crystal & symmetry & method & result \\
\hline
cubic MoFeSb & F$\bar{4}$3m, no. 216 & r2SCAN & free-carrier plasma frequency 2.54 eV; r.m.s. Fermi speed 2.28 ×10⁵ m/s; λ × ρ$_{0}$ 19.9 ×10⁻¹⁶ Ω m²; spin polarization P of the electric current 54 % \\
monoclinic CdAl$_{2}$GeO$_{6}$ & C2/c, no. 15 & HSE06 & computed bandgap energy 4.05 eV \\